Calculated properties

gas-phase dissociative ionization e⁻ + SiF3(OtBu) → SiF2(OtBu) + F⁺ + 2 e⁻ by CCSD(T)//ωB97X-D3(BJ) (remark: not checked against measurements) -> thermochemical reaction threshold ΔE(0 K) 24.45 eV
gas-phase ion-pair formation e⁻ + MoCp(OH)2 → Mo(OH)2⁺ + Cp⁻ + e⁻ by CCSD(T)//ωB97X-D3(BJ) (remark: not checked against measurements; a ground state's spin is unsure) -> thermochemical reaction threshold ΔE(0 K) 8.88 eV
the gas-phase dissociative electron attachment e⁻ + SiMe2(NHtBu) → SiMe(NHtBu) + CH3⁻ by CCSD(T)//ωB97X-D3(BJ) (remark: not checked against measurements) -> thermochemical reaction threshold ΔE(0 K) 1.91 eV
gas-phase dissociative ionization e⁻ + Mg(SiMe3)Cl → MgCl + SiMe3⁺ + 2 e⁻ by r2SCAN-D4//ωB97X-D3(BJ) (remark: not checked against measurements) -> thermochemical reaction threshold ΔE(0 K) 8.47 eV